Computed values

Crystal; Symmetry; Case; Theory; Remark; Result
N on Se's site in free-standing monolayer SnSe (puckered); -; -; r2SCAN+rVV10; such values missed their lab check; "(1+/1-) level relative to the valence band maximum 0.19 eV; (1+/1-) level's depth below the conduction band minimum 1.20 eV; defect level ε(+1/-1) with respect to the vacuum level -4.46 eV"
4H-silicon carbide; P63mc; W in an interstitial position, global-minimum configuration found for each charge state; DD-r2SCAN; not checked against measurements; "(1+/0) level relative to the valence band maximum 2.09 eV; d(E_T − E_V)/dp, +1/0 level -2 meV/GPa; rate of change with pressure of E_C − E_T for the (+1/0) level 5 meV/GPa"
2H-MoS2; P63/mmc; Ag on Mo's site; r2SCAN+rVV10 with HSE06 band edges; less sure for a partly filled d or f shell; "(0/1-) level relative to the valence band maximum 0.63 eV; (0/1-) level's depth below the conduction band minimum 0.84 eV; (1-/2-) level relative to the valence band maximum 1.13 eV; (1-/2-) level's depth below the conduction band minimum 0.35 eV"
N on O's site in amorphous In-Ga-Zn oxide (In:Ga:Zn = 2:3:1); -; mean over 3 sites with 2 In + 2 Ga around the replaced O; DFT-HSE06; "a learned potential made the glass; not checked against measurements, and a related check on crystals missed"; (1+/1-) level relative to the valence band maximum 1.56 eV
an adatom of Y on free-standing monolayer InSe; -; -; r2SCAN+rVV10; "the same atoms are lower as another defect; such values missed their lab check"; "(1+/0) level relative to the valence band maximum 1.39 eV; (1+/0) level's depth below the conduction band minimum 0.68 eV; defect level ε(+1/0) with respect to the vacuum level -4.88 eV; (0/1-) level relative to the valence band maximum 1.90 eV; (0/1-) level's depth below the conduction band minimum 0.17 eV; defect level ε(0/-1) with respect to the vacuum level -4.37 eV"
aluminum on the nitrogen site in freestanding monolayer h-BN; -; -; r2SCAN+rVV10 with spin–orbit coupling; "the same atoms are lower as another defect; such values missed their lab check"; "(1+/0) level relative to the valence band maximum 0.97 eV; defect level ε(+1/0) with respect to the vacuum level -5.07 eV; (0/1-) level relative to the valence band maximum 3.77 eV; defect level ε(0/-1) with respect to the vacuum level -2.27 eV"
2H-aluminum nitride; -; Ge-for-Al substitution, global-minimum configuration found for each charge state; DFT-HSE06; not checked against measurements; "(1+/1-) level relative to the valence band maximum 4.78 eV; d(E_T − E_V)/dp, +1/-1 level 27 meV/GPa; rate of change with pressure of E_C − E_T for the (+1/-1) level 17 meV/GPa"
beta-silicon nitride; P63/m; Ti-for-Si substitution, global-minimum configuration found for each charge state; DFT-HSE06; not checked against measurements; "(0/1-) level relative to the valence band maximum 3.60 eV; d(E_T − E_V)/dp, 0/-1 level 17 meV/GPa; rate of change with pressure of E_C − E_T for the (0/-1) level -4 meV/GPa"